According to PBEsol on r²SCAN+rVV10 geometries, a (110) superlattice of perovskite BaTiO3 and BaSnO3 (3 and 1 cation planes in turn, stress-free, space group Pmm2, pseudocubic axes a ≤ b) (remark: not checked against measurements) has a site-averaged aa component of the Ba Born effective charge tensor of 2.76 e, a mean Born effective charge Z*bb of Ba of 2.76 e, a mean Ba Born charge Z* parallel to the c axis of 2.85 e, a site-averaged aa component of the Ti Born effective charge tensor of 6.47 e, a mean Born effective charge Z*bb of Ti of 6.47 e and a mean Ti Born charge Z* parallel to the c axis of 5.38 e.
At the PBEsol on r²SCAN+rVV10 geometries level, perovskite BaZrO3 with 2 Al substituting for Zr and 1 O vacancy per 8 formula units (lowest arrangement found, stress-free, space group Amm2, pseudocubic axes a ≤ b ≤ c) (remark: not checked against measurements; its symmetry isn't settled) shows a site-averaged aa component of the Ba Born effective charge tensor of 2.67 e, a mean Born effective charge Z*bb of Ba of 2.67 e, a mean Ba Born charge Z* parallel to the c axis of 2.86 e, a site-averaged aa component of the Zr Born effective charge tensor of 5.87 e, a mean Born effective charge Z*bb of Zr of 5.87 e and a mean Zr Born charge Z* parallel to the c axis of 6.05 e.